r2SCAN on r2SCAN+rVV10 geometries run on bare Si(100) p(2×2) surface with tilted dimers, C atom (in C3H10NSi; bonded to 3 H and Si; one of 3 alike) of reacted SiMe3(NHSiMe3) (split into C3H9Si (on Si) and C3H10NSi (on Si)), coverage 0.85 per nm² (remark: other products may be lower) finished: ground-state Bader charge of C = -0.64 e, q_Bader(C) with the core hole (hole charge included) = -1.38 e, Bader electrons gained by the adsorbate upon core-hole creation (overestimates the charge transfer) = 0.27, initial-state ΔBE(C 1s) range across like atoms (max − min) = 0.12 eV
r2SCAN on r2SCAN+rVV10 geometries run on bare monoclinic HfO2(-111), C atom (bonded to 3 H and N; C-N 1.46 Å) of intact adsorbed Hf(NMe2)4, coverage 0.76 per nm² finished: ground-state Bader charge of C = 0.30 e, q_Bader(C) with the core hole (hole charge included) = -0.79 e, Bader electrons gained by the adsorbate upon core-hole creation (overestimates the charge transfer) = 0.16
r2SCAN on r2SCAN+rVV10 geometries run on Ge(100)-(2×1) slab with one OH at the same end of every dimer in a row and one H at the opposite end, C atom (in C6H18HfN3; bonded to 3 H and N; one of 6 alike) of the adsorbed product of the step O-H* + Hf(NMe2)4 → O-Hf(NMe2)3* + HNMe2, coverage 0.78 per nm² (remark: the product may have lower forms) finished: ground-state Bader charge of C = 0.30 e, q_Bader(C) with the core hole (hole charge included) = -0.73 e, Bader electrons gained by the adsorbate upon core-hole creation (overestimates the charge transfer) = 0.11, initial-state ΔBE(C 1s) range across like atoms (max − min) = 0.43 eV
r2SCAN on r2SCAN+rVV10 geometries run on pristine rhodium (111) substrate, C atom (bonded to 2 H and 2 C; C-C 1.51 to 1.52 Å) of intact adsorbed BuSH, coverage 1.01 per nm² (remark: at best metastable, as a reacted form is lower) finished: ground-state Bader charge of C = 0.00 e, q_Bader(C) with the core hole (hole charge included) = -1.08 e, Bader electrons gained by the adsorbate upon core-hole creation (overestimates the charge transfer) = 0.49
r2SCAN on r2SCAN+rVV10 geometries run on bare RuAl(110), C atom (bonded to 3 H and N; one of 6 alike) of intact adsorbed SiH(NMe2)3, coverage 1.00 per nm² (remark: at best metastable, as a reacted form is lower; the hole is probably overscreened in this small cell) finished: q_Bader(C) with the core hole (hole charge included) = -0.82 e, Bader electrons gained by the adsorbate upon core-hole creation (overestimates the charge transfer) = 0.44
r2SCAN on r2SCAN+rVV10 geometries run on bare Ru(0001), C atom (bonded to 2 C and N, and to Ru of the surface; C-C 1.42 to 1.44 Å, C-N 1.42 Å, C-surface Ru 2.35 Å) of intact adsorbed benzotriazole, coverage 0.99 per nm² finished: ground-state Bader charge of C = 0.23 e, q_Bader(C) with the core hole (hole charge included) = -0.84 e, Bader electrons gained by the adsorbate upon core-hole creation (overestimates the charge transfer) = 0.94
r2SCAN on r2SCAN+rVV10 geometries run on Ir(111), with a quarter layer of O in fcc hollows (2×2), C atom (bonded to 2 C and N, and to Ir of the surface) of intact adsorbed aniline, coverage 0.98 per nm² (remark: a bond of the surface opens) finished: ground-state Bader charge of C = 0.20 e, q_Bader(C) with the core hole (hole charge included) = -0.81 e, Bader electrons gained by the adsorbate upon core-hole creation (overestimates the charge transfer) = 0.90
r2SCAN on r2SCAN+rVV10 geometries run on amorphous SiO2 with 4.1 Si-CH3 per nm², C atom (bonded to H, C and N; one of 2 alike) of intact adsorbed 1,3-dimethylimidazol-2-ylidene, coverage 0.69 per nm² (remark: one small patch, and a learned potential made the glass) finished: ground-state Bader charge of C = 0.39 e, q_Bader(C) with the core hole (hole charge included) = -0.80 e, Bader electrons gained by the adsorbate upon core-hole creation (overestimates the charge transfer) = 0.14
r2SCAN on r2SCAN+rVV10 geometries run on Mo(110) slab with a p(2×1) array of O adatoms in threefold-coordinated hollows (½ monolayer), C atom (bonded to H and 2 N; C-N 1.33 Å) of intact adsorbed 1,2,4-triazole, coverage 0.89 per nm² finished: ground-state Bader charge of C = 1.15 e, q_Bader(C) with the core hole (hole charge included) = -0.24 e, Bader electrons gained by the adsorbate upon core-hole creation (overestimates the charge transfer) = 0.78
r2SCAN run on 4H-SiC (P6_3mc), Zn substitutional on Si, 4H polytype, charge -2, on the Si site with 4 C at 1.89 to 1.90 Å finished: mean Bader charge on 4 C atoms at 2.0 Å from the defect centre = -2.62 e, mean Bader charge on 11 Si atoms at 3.1 Å from the defect centre = 2.78 e
r2SCAN on r2SCAN+rVV10 geometries run on OH-terminated amorphous Al2O3 (7.2 OH nm⁻²), C atom (bonded to 3 H and C) of intact adsorbed acetic acid, coverage 0.90 per nm² (remark: one small patch, and a learned potential made the glass; the surface is metastable, as it has a lower form) finished: ground-state Bader charge of C = 0.01 e, q_Bader(C) with the core hole (hole charge included) = -1.12 e, Bader electrons gained by the adsorbate upon core-hole creation (overestimates the charge transfer) = 0.09
r2SCAN on r2SCAN+rVV10 geometries run on bare amorphous InGaZnO4, C atom (bonded to H, 2 C and Co; one of 5 alike) of intact adsorbed CoCp(CO)2, coverage 0.86 per nm² (remark: one small patch, and a learned potential made the glass; a bond of the surface opens) finished: ground-state Bader charge of C = -0.08 e, q_Bader(C) with the core hole (hole charge included) = -1.20 e, Bader electrons gained by the adsorbate upon core-hole creation (overestimates the charge transfer) = 0.27, initial-state ΔBE(C 1s) range across like atoms (max − min) = 0.12 eV